Simulation summary

DFT-r2SCAN gives LaPtPdAl2 in P4/nmm a mean atomic volume of 19.6 Å^3/atom.

DFT-HSE06 predicts that ZnCoHf₄ in P4/mmm, #123 has a mean atomic volume of 19.2 Å^3/atom.

DFT-PBEsol predicts that ordered Cs₀.₅Rb₀.₅NaCdO₂ in C2, #5 has a mean atomic volume of 18.4 Å^3/atom.

PET-OMat-S (machine-learned potential) gives Zn₄Pd₂Y in P4₂/mnm, #136 a mean atomic volume of 17.2 Å^3/atom.

DFT-r2SCAN gives CsKIn2O2 in P1 a mean atomic volume of 25.9 Å^3/atom.

PET-OMat-S (machine-learned potential) predicts that Zr10Ga2Cd3In in Fmm2 has a mean atomic volume of 21.7 Å^3/atom.

DFT-PBEsol predicts that NiHf₆Se₂ in P6̄2m, #189 has a mean atomic volume of 18.2 Å^3/atom.

DFT-HSE06 gives Pd₄W₃HfSi₄ in Pm, #6 a mean atomic volume of 14.7 Å^3/atom.